Simulation summary

| compound | space group | system | method | Seebeck coefficient at 600 K and a carrier concentration of 1e+18 cm⁻³ [uV/K] | Seebeck coefficient at 600 K and a carrier concentration of 1e+19 cm⁻³ [uV/K] | Seebeck coefficient at 600 K and a carrier concentration of 1e+20 cm⁻³ [uV/K] | Seebeck coefficient at 600 K and a carrier concentration of 1e+21 cm⁻³ [uV/K] |
|---|---|---|---|---|---|---|---|
| Sr2Hf3O8 | C2/m | holes | HSE06 + SOC | 778 | 580 | 382 | 190 |